We ran r²SCAN+rVV10 on a bilayer of HfSSe (Se-Hf-S from the bottom) on HfSSe (S-Hf-Se from the bottom) in AbC AbC stacking (site letters run upward through the stack, cations lowercase and anions uppercase) (remark: not checked against measurements) and found that its VBM at Γ relative to the vacuum level above is -6.093 eV, its contribution of layer 1 from the bottom to the valence band maximum is 50 %, its contribution of layer 2 from the bottom to the valence band maximum is 50 %, its M-point conduction-band minimum (CBM) measured from the upper-surface vacuum level is -5.008 eV, its contribution of layer 1 from the bottom to the conduction band minimum is 50 % and its contribution of layer 2 from the bottom to the conduction band minimum is 50 %.